Calculated properties

At the r2SCAN level, BaGe3Ir (I4mm) shows a volume of 21.3 Å³ per atom. At the r2SCAN level, Pd5C3Bi (P-3) shows a volume of 14.4 Å³ per atom. According to r2SCAN, Sr4SnO5 (Cm) has a volume of 17.2 Å³ per atom. According to r2SCAN, BiSe6SrY2 (P63/mcm) has a volume of 32.5 Å³ per atom. At the r²SCAN+rVV10 level, PtSe3W (Pm) shows a volume of 21.9 Å³ per atom. At the r2SCAN level, Sr6CoRh3 (P63/mcm) shows a volume of 36.1 Å³ per atom. At the r²SCAN+rVV10 level, PtTaTe3 (P21/m) shows a volume of 24.2 Å³ per atom. According to r2SCAN, ZrTi2O2 (Cmmm) has a volume of 12.2 Å³ per atom.